r2SCAN gives ZrRe6B3 in P63mc a magnetic moment of 0.0 μ_B/atom.
r2SCAN gives YIn2N3 in P63/mcm a density of 5.95 g/cm^3, an energy above the convex hull of competing phases of 267 meV atom⁻¹ and a cohesive energy of 4.33 eV/atom.
r2SCAN predicts that a (010)-oriented surface of Cs15Au16 in Pmm2 has a surface energy of 0.2 J/m2.
r²SCAN+U gives Cu3HgO4 in P-1 a theoretical E_g of 1.1 eV.
r2SCAN predicts that CrRhPt2 in P4/mmm (remark: the magnetic order is undecided) has a magnetic moment of 0.6 μ_B/atom.
r2SCAN predicts that AuGaSe2 in C2 has an incompressibility of 40 GPa.
derived from diffusion Monte Carlo on cohesion (with LDA's fixed nodes) and from the RPA on formation and cohesion (on r²SCAN's orbitals) predicts that CaMg(BO3)F in Pnma has a RPA underestimation of the cohesive energy of 0.25 eV/atom.
r2SCAN gives Ba3Ir5O15 in P4/mbm a magnetic moment of 0.0 μ_B/atom.
r2SCAN predicts that Mn3FeGe3 in Pm has a theoretical E_g of 0.0 eV.
r2SCAN predicts that Ti3FeN in Pm-3m has a maximum magnetic moment on an individual atom of 2.91 Bohr magnetons, a saturation magnetic polarisation J_s of 0.36 T, an absolute spin polarisation at the Fermi level of 16 % and an energy by which FM order is favored over the best competing order of 4 meV per magnetic atom.
r2SCAN predicts that Sc2InN2 in R3m has an average volume per atom of 15 A^3/atom.
r2SCAN predicts that Nb2Cu2B in C2/c has an enthalpy of formation of -0.3 eV/atom.
r2SCAN gives Ir2SnSi in Pmmn an average volume per atom of 17 A^3/atom.
r²SCAN+rVV10 predicts that Al(NO3)2F in P41 has an enthalpy of formation of -1.2 eV/atom.
r2SCAN predicts that Tc5RuSb in P21/m has a magnetic moment of 0.0 μ_B/atom.
HSE06 gives Pt2MoO7 in P21/c a theoretical E_g of 1.6 eV.
r²SCAN+U+rVV10 predicts that Bi2Co2O5 in Pba2 has a magnetic moment of 0.0 μ_B/atom.
r2SCAN gives CsFeMoO5 in Cmc21 a maximum magnetic moment on an individual atom of 3.49 Bohr magnetons, a saturation magnetic polarisation J_s of 0.00 T and an energy by which FM order is favored over the best competing order of -334.1 meV per magnetic atom.
PBEsol+DMFT at 600 K with a fixed double counting, paramagnetic predicts that MgFe3Cu2Al4 in P4/mmm (double counting: fixed, bands: pbesol, kelvin: 600) has a band gap of the paramagnetic state from DMFT of 0.0 eV, a DMFT mass enhancement 1/Z of 1.82, a Sommerfeld parameter γ per f.u. in dynamical mean-field theory (DMFT) of 43.5 mJ/(mol K²), a maximum single-axis long-lived local moment of the paramagnetic phase from DMFT of 0.97 Bohr magnetons and a largest unscreened (instantaneous) local moment along one axis within DMFT of 1.88 Bohr magnetons.
r2SCAN predicts that Ti2ReCo in Fm-3m has a magnetic moment of 0.0 μ_B/atom.
r2SCAN gives CoRhPt in I4mm an enthalpy of formation of -0.1 eV/atom.
r2SCAN gives Fe2Ga2Ge3 in P-4m2 an average volume per atom of 18 A^3/atom.
HSE06 predicts that Y11Sb5O28 in Pm has a theoretical E_g^SOC of 3.71 eV.
r²SCAN+U gives Ti2VO4 in P1 a maximum magnetic moment on an individual atom of 2.09 Bohr magnetons, a saturation magnetic polarisation J_s of 0.26 T and an energy by which FM order is favored over the best competing order of -83 meV per magnetic atom.